Task: estimate the DFT (PBEsol) result for a neutral Bi-on-Mn antisite in a sheet of MnBi2Te4 (28-atom cell).
Answer: height between the outermost atoms 10.97 Å, mean outward shift of the defect site's first shell of neighbours 0.222 Å and largest shift of a host atom 0.284 Å

Q: What does DFT (PBEsol) give for Br substituting for Te (3-fold site) in a sheet of Bi2Te3 (4.76% Br)?
A: The height between the outermost atoms is 7.411 Å, the mean distance from the doped site to its 3 nearest neighbours is 3.072 Å and the change in area per atom is 1.834 %.

Task: estimate the DFT (PBEsol) result for neutral Ga_{Se} in a sheet of ordered GaSe0.5S0.5 (32-atom host supercell).
Answer: height between the outermost atoms 4.864 Å, mean outward shift of the defect site's first shell of neighbours 0.144 Å and largest shift of a host atom 0.229 Å

Task: estimate the DFT (PBE) result for Li_{Mn} in a sheet of manganese(II) bromide (MnBr2) (14.3% Li-doped).
Answer: height between the outermost atoms 3.040 Å, mean distance from the doped site to its 6 nearest neighbours 2.744 Å and change in area per atom -1.662 %

Q: What does DFT (PBEsol) give for a neutral Hf vacancy (7-fold site) in a sheet of Hf2Te3S3 (under +1% of biaxial strain in its plane, 32-atom cell)?
A: The height between the outermost atoms is 6.506 Å, the mean outward shift of the defect site's first shell of neighbours is -0.222 Å and the largest shift of a host atom is 1.117 Å.

Q: What does r2SCAN+rVV10 give for a nanosheet of GeTiO3 (R-3) (1 layer thick)?
A: The height between the outermost atoms is 4.083 Å and the lattice constant a is 4.963 Å.

Q: What does DFT (PBEsol) give for Hg_{Ga} in a sheet of gallium selenide (GaSe) (in-plane strain εxx = εyy = -1%, 25% Hg)?
A: The height between the outermost atoms is 5.402 Å, the mean distance from the doped site to its 4 nearest neighbours is 2.657 Å and the change in area per atom is 0.000 %.

Task: estimate the DFT (PBEsol) result for a film with its surfaces parallel to the (110) planes of lithium tetrafluoroaluminate (LiAlF4) (t ≈ 9 Å, outermost F atoms replaced with H).
Answer: height between the outermost atoms 8.627 Å and distance from a replaced site to the nearest atom of the rest of the film 1.580 Å

Task: estimate the DFT (PBE) result for neutral Te_{Se} (3-fold site) in a sheet of GeSb2Se2Te2 (28-atom host supercell).
Answer: height between the outermost atoms 11.04 Å, mean outward shift of the defect site's first shell of neighbours 0.072 Å and largest shift of a host atom 0.075 Å

Task: estimate the DFT (PBEsol) result for P substituting for S (next to 1 Nb and 2 W) in a sheet of NbWS4 (6.25% P).
Answer: height between the outermost atoms 3.145 Å, mean distance from the doped site to its 3 nearest neighbours 2.424 Å and change in area per atom 0.094 %

Q: What does DFT (PBE) give for Si_{C} in a sheet of carbon (C) (5.56% Si-doped)?
A: The height between the outermost atoms is 0.976 Å, the mean distance from the doped site to its 3 nearest neighbours is 1.748 Å and the change in area per atom is 4.028 %.

Task: estimate the DFT (PBE) result for neutral V_{In} (site 2 of 2) in a sheet of ordered In0.5Ga0.5Te (36-atom host supercell).
Answer: height between the outermost atoms 5.383 Å, mean outward shift of the defect site's first shell of neighbours 0.121 Å and largest shift of a host atom 0.869 Å

Q: What does rev-vdW-DF2 give for neutral S_{Sb} (site 2 of 2) in a sheet of GeSb2S4 (28-atom host supercell)?
A: The height between the outermost atoms is 10.36 Å, the mean outward shift of the defect site's first shell of neighbours is 0.104 Å and the largest shift of a host atom is 1.129 Å.

Task: estimate the DFT (PBEsol) result for In_{Pt} in a sheet of platinum diselenide (PtSe2) (14.3% In-doped).
Answer: height between the outermost atoms 2.791 Å, mean distance from the doped site to its 6 nearest neighbours 2.725 Å and change in area per atom 0.593 %

Q: What does r2SCAN meta-GGA give for P_{S} in a sheet of Nb2CS2 (25% P-doped)?
A: The height between the outermost atoms is 5.713 Å, the mean distance from the doped site to its 3 nearest neighbours is 2.540 Å and the change in area per atom is -0.495 %.

Task: estimate the DFT (PBEsol) result for Sb substituting for S (site 6 of 10) in a sheet of Hf2ZrNb2S10 (5% Sb).
Answer: height between the outermost atoms 3.536 Å, mean distance from the doped site to its 3 nearest neighbours 2.946 Å and change in area per atom -0.573 %

Q: What does DFT (PBEsol) give for Ga substituting for Nb in a sheet of NbMoSe4 (16.7% Ga)?
A: The height between the outermost atoms is 3.418 Å, the mean distance from the doped site to its 6 nearest neighbours is 2.609 Å and the change in area per atom is -0.343 %.

Task: estimate the DFT (PBE) result for a neutral Te vacancy (next to 1 Hf and 2 Zr) in a sheet of HfZrS2Te2 (36-atom cell).
Answer: height between the outermost atoms 3.452 Å, mean outward shift of the defect site's first shell of neighbours 0.341 Å and largest shift of a host atom 0.354 Å

Task: estimate the rev-vdW-DF2 result for a nanosheet of brucite-type H2NiO2 (layer count 2).
Answer: height between the outermost atoms 8.447 Å and mean spacing of the layers 4.495 Å

Q: What does DFT (PBEsol) give for Bi_{Nb} in a sheet of NbSSe (25% Bi-doped)?
A: The height between the outermost atoms is 3.331 Å, the mean distance from the doped site to its 6 nearest neighbours is 2.777 Å and the change in area per atom is 8.981 %.

Task: estimate the DFT (PBEsol) result for neutral Se_{Te} (6-fold site) in a sheet of Sc2SeTe2 (35-atom host supercell).
Answer: height between the outermost atoms 6.659 Å, mean outward shift of the defect site's first shell of neighbours -0.112 Å and largest shift of a host atom 0.122 Å

Q: What does r2SCAN meta-GGA give for Ge_{Ga} in a sheet of ordered In0.5Ga0.5S (25% Ge-doped)?
A: The height between the outermost atoms is 4.901 Å, the mean distance from the doped site to its 4 nearest neighbours is 2.528 Å and the change in area per atom is 2.276 %.

Task: estimate the r2SCAN meta-GGA result for Si_{B} in a sheet of boron nitride (BN) (6.25% Si-doped).
Answer: height between the outermost atoms 1.129 Å, mean distance from the doped site to its 3 nearest neighbours 1.702 Å and change in area per atom 0.942 %

Task: estimate the DFT (PBE) result for Bi_{Nb} in a sheet of niobium diselenide (NbSe2) (8.33% Bi-doped).
Answer: height between the outermost atoms 3.542 Å, mean distance from the doped site to its 6 nearest neighbours 2.901 Å and change in area per atom 2.671 %

Q: What does rev-vdW-DF2 give for neutral V_{Se} (site 4 of 4) in a sheet of GeSb2Se4 (28-atom host supercell)?
A: The height between the outermost atoms is 10.44 Å, the mean outward shift of the defect site's first shell of neighbours is -0.073 Å and the largest shift of a host atom is 0.113 Å.

Q: What does DFT (PBE) give for neutral V_{Sb} (3-fold site) in a sheet of antimony selenide (Sb2Se3) (30-atom host supercell)?
A: The height between the outermost atoms is 5.927 Å, the mean outward shift of the defect site's first shell of neighbours is 0.188 Å and the largest shift of a host atom is 0.298 Å.

Task: estimate the DFT (PBEsol) result for In_{Sn} in a sheet of tin monoxide (SnO) (5.56% In-doped).
Answer: height between the outermost atoms 2.376 Å, mean distance from the doped site to its 4 nearest neighbours 2.216 Å and change in area per atom 0.494 %

Q: What does DFT (PBEsol) give for neutral V_{Se} (site 4 of 5) in a sheet of In4Ga2Se5S (36-atom host supercell)?
A: The height between the outermost atoms is 5.327 Å, the mean outward shift of the defect site's first shell of neighbours is -0.260 Å and the largest shift of a host atom is 0.404 Å.

Q: What does DFT (PBEsol) give for P_{Te} (site 2 of 4) in a sheet of ordered W0.5Mo0.5Te2 (4.17% P-doped)?
A: The height between the outermost atoms is 4.222 Å, the mean distance from the doped site to its 3 nearest neighbours is 2.435 Å and the change in area per atom is -1.143 %.

Task: estimate the DFT (PBEsol) result for neutral Sb_{Te} (next to 1 Bi and 2 Sb) in a sheet of BiSbSTe2 (20-atom host supercell).
Answer: height between the outermost atoms 6.930 Å, mean outward shift of the defect site's first shell of neighbours -0.077 Å and largest shift of a host atom 0.175 Å

Q: What does DFT (PBE) give for Sb_{Te} in a sheet of MoSTe (25% Sb-doped)?
A: The height between the outermost atoms is 3.397 Å, the mean distance from the doped site to its 3 nearest neighbours is 2.799 Å and the change in area per atom is 1.446 %.

Q: What does DFT (PBEsol) give for a neutral Te vacancy (site 5 of 6) in a sheet of Bi3SbTe6 (20-atom cell)?
A: The height between the outermost atoms is 7.416 Å, the mean outward shift of the defect site's first shell of neighbours is -0.078 Å and the largest shift of a host atom is 0.200 Å.